Computed values

gaseous Fe(iPr-amd)2⁻, anion of: bis(N,N'-diisopropylacetamidinato)iron by ωB97M-V//ωB97X-D3(BJ) (remark: more diffuse functions might bind the anion more; the ion is at best metastable) → 2S+1 (ground state) 4
gaseous Ir(PH2)F5 by ωB97M-V//ωB97X-D3(BJ) (remark: spin-contaminated; a ground state's spin is unsure; a species has a lower, rearranged form) → multiplicity of the electronic ground state 2
gaseous Mo(CO)4(py)⁺, cation of: tetracarbonyl(pyridine)molybdenum by ωB97M-V//ωB97X-D3(BJ) → 2S+1 (ground state) 2
gaseous MnCp(CO)2(NH3)⁺, cation of: amminedicarbonyl(cyclopentadienyl)manganese by ωB97M-V//ωB97X-D3(BJ) → 2S+1 (ground state) 2
gaseous Re(OOH)Cl4 by ωB97M-V//ωB97X-D3(BJ) → multiplicity of the electronic ground state 3
gaseous Mn(OH)(acac)⁺, cation of: (acetylacetonato)(hydroxo)manganese by ωB97M-V//ωB97X-D3(BJ) → 2S+1 (ground state) 5
gaseous Fe(C6H6)(C4H6)⁻, anion of: (benzene)(butadiene)iron by ωB97M-V//ωB97X-D3(BJ) (remark: the ion is at best metastable) → 2S+1 (ground state) 2
gaseous Fe(C2Me2)(CO)4⁺, cation of: (2-butyne)tetracarbonyliron by ωB97M-V//ωB97X-D3(BJ) → 2S+1 (ground state) 2
gaseous Ni(EtCp)(SiH3) by ωB97M-V//ωB97X-D3(BJ) → multiplicity of the electronic ground state 3
gaseous Sc(CH3NC(CH3)NCH2)(Me-amd)2, Me-amd: N,N'-dimethylacetamidinate by ωB97M-V//ωB97X-D3(BJ) → multiplicity of the electronic ground state 2
gaseous W(GeH2Cl)Cl4 by ωB97M-V//ωB97X-D3(BJ) → multiplicity of the electronic ground state 2
gaseous Ir(CH3CH2O)F5 by ωB97M-V//ωB97X-D3(BJ) → multiplicity of the electronic ground state 4